Computed values

At the r2SCAN+rVV10 level, the band of the bend of SiH bonded to Ge and two Si (mixed with the bend of SiH bonded to three Si; 2 modes per cell) at the reacting site after the step Cl* + H* → HCl(g) (at two bonded surface atoms (Si-Cl and Ge-H)) on otherwise H-passivated (110) surface of Si (1.3 nm² cell) (remark: not checked against measurements; this method's intensities are noisy on Si and Ge, and weak ones by twofold or more; the product may have lower forms) shows an IR intensity per cell with the field normal to the surface of 1.9 km/mol.

According to PBEsol, the band of the bend of OH bonded to two Hf (the higher in wavenumber of 2 such; one mode per cell) at the reacting site before the step Mo(CO)6 → Mo(CO)5* + CO on hydroxylated monoclinic HfO2(-111) slab carrying 2.3 bridging and 2.3 terminal OH groups per square nanometer (1.3 nm² cell) (remark: not checked against measurements; rough, from few k-points) has an in-plane IR intensity per cell (x + y) of 120 km/mol.

According to PBEsol, the band of the O-H stretch of hydrogen-bonded OH bonded to Si (one mode per cell) at the reacting site after the step O-H* + SiPh(OMe)3 → O-SiPh(OMe)2* + MeOH on amorphous SiO2 surface with 4.1 OH groups per nm² (1.5 nm² cell) (remark: not checked against measurements; one small patch, and a learned potential made the glass; the product may have lower forms; rough, from few k-points) has an in-plane IR intensity per cell (x + y) of 1200 km/mol.

According to PBEsol, the band of the antisymmetric C-H stretch of CH3 bonded to C (2 modes per cell) at the reacting site after the step EtSH → SEt* + H* (EtSH dissociates at a bond to H) on bare Co(0001) (0.8 nm² cell) (remark: not checked against measurements; the product may have lower forms) has an IR intensity per cell with the field normal to the surface of 4.0 km/mol.

At the rev-vdW-DF2 level, the band of the scissor of NH2 bonded to Al and Hf (one mode per cell) at the reacting site after the step N-H* + Hf(NEtMe)4 → N-Hf(NEtMe)3* + HNEtMe on (NH2 + H)/AlN(10-10) at full coverage (one NH2 atop each surface Al, one H atop each surface N) (0.9 nm² cell) (remark: not checked against measurements; the product may have lower forms) shows an IR intensity per cell with the field normal to the surface of 0.2 km/mol.

According to PBEsol, the band of the bend of CH bonded to two C and Hf (the 7th highest in wavenumber of 8 such; one mode per cell) at the reacting site after the step O-H* + Hf(MeCp)2Me(OMe) → O-Hf(MeCp)2(OMe)* + CH4 on surface-hydroxylated α-Al2O3(0001) with bridge-bonded OH at an areal density of 15.3 nm⁻² (1.4 nm² cell) (remark: not checked against measurements; the product may have lower forms; rough, from few k-points) has an in-plane IR intensity per cell (x + y) of 87 km/mol.

According to rev-vdW-DF2, the band of the bend of GeH bonded to three Ge (2 modes per cell) at the reacting site before the step Ge-H* + HfCl4 → Ge-Cl* + HfHCl3 on hydrogen-terminated germanium (100)-(2×1) with one hydrogen atom at each end of every dimer (1.3 nm² cell) (remark: not checked against measurements) has an IR intensity per cell with the field normal to the surface of 0.3 km/mol.

At the PBEsol level, the band of the umbrella of NH3 bonded to Ga (3 modes per cell) on GaN(0001) with 0.75 ML NH2 and 0.25 ML NH3 on the top-layer Ga atoms (1.0 nm² cell) (remark: not checked against measurements; the slab has an unscreened polarization field; rough, from few k-points) shows an in-plane IR intensity per cell (x + y) of 15 km/mol.

At the PBEsol level, the band of the umbrella of CH3 bonded to C (mixed with the wag of CH2 bonded to C and N; 6 modes per cell) at the reacting site after the step Hf(NEtMe)4 → Hf(NEtMe)3* + NEtMe* on bare β-Si3N4(0001) (1.5 nm² cell) (remark: not checked against measurements; the product may have lower forms; rough, from few k-points) shows an in-plane IR intensity per cell (x + y) of 100 km/mol.